Simulation summary

Calculations on a Si atom (bonded to 2 H and 2 Cl) of intact adsorbed SiH2Cl2 on partially F-terminated AlN(0001) (three F to every four top Al atoms) (coverage 1.00 per nm²) with r2SCAN ΔSCF on r2SCAN+rVV10 geometries (remark: not checked against measurements; the slab has an unscreened polarization field; at best metastable, as a reacted form is lower; a bond of the surface opens) yield a Si 2p3/2 XPS chemical shift vs. Si bonded to 2 H and 2 Cl in SiH2Cl2 vapor of 0.07 eV, an initial-state effect on the Si 2p3/2 XPS shift from Si bound to 2 H and 2 Cl in the free SiH2Cl2 molecule of 1.31 eV and a Si 2p3/2 final-state shift with respect to Si bonded to 2 H and 2 Cl in the free SiH2Cl2 molecule of -1.24 eV.
With r2SCAN ΔSCF on r2SCAN+rVV10 geometries, we obtain for a Si atom (bonded to 3 H and N, and to O of the surface) of intact adsorbed SiH3(NiPr2) on bare monoclinic HfO2(-111) (coverage 0.76 per nm²) (remark: not checked against measurements; at best metastable, as a reacted form is lower) a Si 2p3/2 binding energy shift relative to Si bonded to 3 H and N in gas-phase SiH3(NiPr2) of -0.69 eV, an initial-state term of the Si 2p3/2 core-level shift versus Si with 3 H and N neighbours in SiH3(NiPr2) vapour of 0.78 eV and a relaxation part of the Si 2p3/2 core-level binding-energy shift relative to Si with 3 H and N neighbors in isolated gas-phase SiH3(NiPr2) of -1.47 eV.